Computed values

| formula | space group | method | remark | calculated electronic band gap [eV] |
|---|---|---|---|---|
| Au2 Cs1 P1 | R3̄m | HSE | - | 2.0 |
| Br3 La3 N2 | C2/m | HSE | - | 2.7 |
| C₄H₂S₄ | P1 | HSE | - | 1.1 |
| Ag1 Cl6 K1 Pd1 | R3 | r2SCAN+rVV10 | - | 0.7 |
| N2 Sb1 Zr2 | I4/mmm | r2SCAN+rVV10 | - | 0.0 |
| K2 S4 Ta1 Tl1 | I4̄2m | r²SCAN | - | 2.9 |
| BiCd2O2(AsO4) | Cmc21 | HSE | - | 3.7 |
| B2 Re3 Ti1 | Fmm2 | r²SCAN | - | 0.0 |
| K1 Na2 Sb3 Zn3 | R32 | HSEsol | - | 0.9 |
| Hg1 K2 S2 | Pbcm | r²SCAN | - | 2.6 |
| Ba1 Fe2 O2 Se2 | C2/m | HSE | - | 2.6 |
| Au2 O2 Sr1 | I4₁/amd | HSE | - | 2.2 |
| Li4NbS2Cl3 | R-3m | r2SCAN+rVV10 | - | 1.1 |
| Na2CuBe3As3 | Imm2 | HSE | - | 1.1 |
| Er5 Si3 | P6₃/mcm | r²SCAN | 4f levels left out | 0.0 |
| Li2 Mo3 N2 S4 | Cm | HSE | - | 1.4 |
| Ge2O3(OH)Cl | P1 | HSE | - | 5.7 |
| As1 H1 O3 | P1̄ | r2SCAN+rVV10 | - | 3.7 |
| Te3 Y2 | R3̄m | HSE | - | 1.5 |
| Be2 F6 Sr1 | P2 | HSE | - | 9.8 |
| Sr2TeI2 | R-3m | r2SCAN+rVV10 | - | 3.1 |
| Er1 O3 Rb1 Zn1 | P6₃/mmc | r²SCAN | 4f levels left out | 3.2 |
| Ca5 Cl10 Sb2 Te3 | P3̄m1 | r2SCAN+rVV10 | - | 0.9 |
| double perovskite La₂MgGeO₆ | - | HSE | - | 6.0 |